Simulation summary

According to r2SCAN+rVV10, Ag2MgSe4Sn (space group I-4, #82) has an elastic shear modulus of 11.9 GPa, a Young's modulus of 33.1 GPa, a Poisson's ratio σ of 0.39, a density ρ of 5.19 g/cc, a B of 51.2 GPa and an A^U of 1.0.

According to r2SCAN, Au2FePd8 (space group C2/m, #12) has a nearest-neighbour Fe–Pd distance of 2.69 Å, a shortest Pd–Pd distance of 2.69 Å and a nearest-neighbour Pd–Au distance of 2.78 Å.